Formula  Space group  Case  Theory  Remark  Defect formation energy [eV]
BaIn2O4  Fd-3m, No. 227  neutral V_O center, 28-atom cell, μ_i = μ_i(pure element)  HSE06  doubtful: it includes the strain energy of another functional's geometry  3.95
AuRhO2  P63/mmc  neutral Au-on-Rh antisite, 32-atom cell, from the pure elements  LDA  doubtful: it includes the strain energy of another functional's geometry  3.07
Bi3NbO7  C2221, No. 20  neutral Bi_Nb center, 44-atom cell, μ_i = μ_i(pure element)  vdW-DF2  doubtful: it includes the strain energy of another functional's geometry  9.45
CaPt3Si  I4mm, No. 107  neutral V_Si center, 25-atom cell, μ_i = μ_i(pure element)  SevenNet-l3i5 (machine-learned potential)  -  3.36
Sr2Pd3AuGa4  P-4m2, No. 115  neutral V_Sr center, 30-atom cell, μ_i = μ_i(pure element)  PET-MAD-S 1.6 (machine-learned potential)  -  3.56
Sb3AsTe3  C2/m, No. 12  neutral Li_i center, 42-atom cell, μ_i = μ_i(pure element)  HSE06+D3(BJ)  doubtful: it includes the strain energy of another functional's geometry  -0.95
TaNb2AsP2  Imm2, No. 44  neutral V_Ta center (next to 6 P), 48-atom cell, μ_i = μ_i(pure element)  r2SCAN+SOC  doubtful: it includes the strain energy of another functional's geometry  4.63
MgZnO2  Cmmm  neutral Zn-on-Mg antisite (site 2 of 2), 24-atom cell, from the pure elements  PBEsol  -  2.85
Y3ZnAl2  P4/mmm  neutral Zn vacancy, 24-atom cell, from the pure elements  MACE-MPA-0 (machine-learned potential)  -  1.33
Hf2TaAlC3  R3m, No. 160  neutral V_Hf center (site 2 of 2), 28-atom cell, μ_i = μ_i(pure element)  HSE06  doubtful: it includes the strain energy of another functional's geometry  8.10
ordered AlP0.75As0.25  Amm2, No. 38  neutral V_As center, 32-atom cell, μ_i = μ_i(pure element)  SevenNet-0 (machine-learned potential)  -  3.55
ZnGa2S2Te2  P1, No. 1  neutral Ga_Zn center, 35-atom cell, μ_i = μ_i(pure element)  r2SCAN+rVV10+SOC  doubtful: it includes the strain energy of another functional's geometry  1.42
TaMoCuAl8  Cm, No. 8  neutral V_Al center (next to 8 Al, 1 Mo and 3 Ta), 33-atom cell, μ_i = μ_i(pure element)  PBEsol  -  2.28
NbTi2Si3C6  P3m1, No. 156  neutral V_Si center (site 2 of 3), 48-atom cell, μ_i = μ_i(pure element)  MACE-MPA-0 (machine-learned potential)  -  5.12
ordered GaP0.75Sb0.25  I-42m, No. 121  neutral Ga_P center (site 2 of 2), 32-atom cell, μ_i = μ_i(pure element)  SevenNet-0 (machine-learned potential)  -  1.32
GaAlNP  Cm  neutral Ga vacancy (next to 2 N), 36-atom cell, from the pure elements  HSE06  doubtful: it includes the strain energy of another functional's geometry  3.53